Simulation summary

amorphous In-Ga-Zn-O (In:Ga:Zn = 5:1:3), metal with a share of the trapped electrons at interstitial H (charge -1; with two electrons trapped on metals) by LAK on r2SCAN geometries (remark: such values missed their lab check, which had only other elements; a learned potential made the glass; most sites may ionize in a larger cell; some sites aren't minima in HSE06; most sites include a lasting rearrangement of the glass; most sites are probably less stable than at charge +1) → site-averaged magnitude of C_Q for ¹¹⁵In coordinated to 5 O (7 sites) 210 MHz
amorphous In-Ga-Zn-O (In:Ga:Zn = 3:1:2), nearest metal to an H on metal at interstitial H (charge -1) by DFT (r2SCAN) (remark: such values missed their lab check, which had only other elements; a learned potential made the glass; some sites include a lasting rearrangement of the glass; most sites probably have a lower form) → average absolute ¹¹⁵In quadrupole coupling constant C_Q over 10 sites occupied by In 328 MHz, min abs(C_Q) for ¹¹⁵In over 10 sites where that atom is In 178 MHz, ¹¹⁵In C_Q magnitude (max. of 10 In sites) 575 MHz, 1σ scatter of absolute ¹¹⁵In C_Q values over 10 sites occupied by In 129 MHz, mean abs(C_Q) of ¹¹⁵In over 4 sites coordinated by 4 O and 1 H 324 MHz, mean abs(C_Q) of ¹¹⁵In over 6 sites coordinated by 5 O and 1 H 331 MHz
amorphous In-Ga-Zn-O (In:Ga:Zn = 2:1:1), nearest metal to an H on metal at an O vacancy holding two H (charge 0) by DFT (r2SCAN) (remark: such values missed their lab check, which had only other elements; a learned potential made the glass; some sites include a lasting rearrangement of the glass) → average absolute ¹¹⁵In quadrupole coupling constant C_Q over 8 sites occupied by In 254 MHz, min abs(C_Q) for ¹¹⁵In over 8 sites where that atom is In 114 MHz, ¹¹⁵In C_Q magnitude (max. of 8 In sites) 379 MHz, 1σ scatter of absolute ¹¹⁵In C_Q values over 8 sites occupied by In 86 MHz, mean abs(C_Q) of ¹¹⁵In over 5 sites coordinated by 4 O and 1 H 278 MHz, mean abs(C_Q) of ¹¹⁵In over 3 sites coordinated by 5 O and 1 H 214 MHz
melt-quenched amorphous InGaZnO₄ (quench rate 270 K/ps), metal atom (of those within 4 Å) whose 1s level changes most at an O vacancy (charge +2) by LAK on r2SCAN geometries (remark: such values missed their lab check, which had only other elements; a learned potential made the glass; some sites aren't minima in HSE06; some sites include a lasting rearrangement of the glass) → average absolute ¹¹⁵In quadrupole coupling constant C_Q over 14 sites occupied by In 285 MHz, min abs(C_Q) for ¹¹⁵In over 14 sites where that atom is In 131 MHz, ¹¹⁵In C_Q magnitude (max. of 14 In sites) 494 MHz, 1σ scatter of absolute ¹¹⁵In C_Q values over 14 sites occupied by In 97 MHz, site-averaged magnitude of C_Q for ¹¹⁵In coordinated to 5 O (8 sites) 269 MHz
amorphous ternary oxide containing indium and gallium in a mole ratio of 2 to 1, metal atom (of those within 4 Å) whose 1s level changes most at an O vacancy (charge +2) by DFT (r2SCAN) (remark: such values missed their lab check, which had only other elements; a learned potential made the glass; some sites include a lasting rearrangement of the glass) → site-averaged magnitude of C_Q for ¹¹⁵In coordinated to 6 O (5 sites) 192 MHz
amorphous ternary oxide containing indium and gallium in a mole ratio of 1 to 2, metal with a share of the trapped electrons at an O vacancy holding one H (charge -1; with two electrons trapped on metals) by LAK on r2SCAN geometries (remark: such values missed their lab check, which had only other elements; a learned potential made the glass; some sites may ionize in a larger cell; some sites aren't minima in HSE06; some sites include a lasting rearrangement of the glass; most sites are probably less stable than at charge +1) → average absolute ¹¹⁵In quadrupole coupling constant C_Q over 28 sites occupied by In 305 MHz, min abs(C_Q) for ¹¹⁵In over 28 sites where that atom is In 136 MHz, ¹¹⁵In C_Q magnitude (max. of 28 In sites) 496 MHz, 1σ scatter of absolute ¹¹⁵In C_Q values over 28 sites occupied by In 96 MHz, site-averaged magnitude of C_Q for ¹¹⁵In coordinated to 3 O (5 sites) 407 MHz, site-averaged magnitude of C_Q for ¹¹⁵In coordinated to 4 O (13 sites) 286 MHz
amorphous In-Ga-Zn-O (In:Ga:Zn = 10:1:1), metal with a share of the trapped electrons at an O vacancy (charge 0) by HSE06 on r2SCAN geometries (remark: such values missed their lab check, which had only other elements; a learned potential made the glass; some sites may ionize in a larger cell; some sites include a lasting rearrangement of the glass) → site-averaged magnitude of C_Q for ¹¹⁵In coordinated to 5 O (11 sites) 180 MHz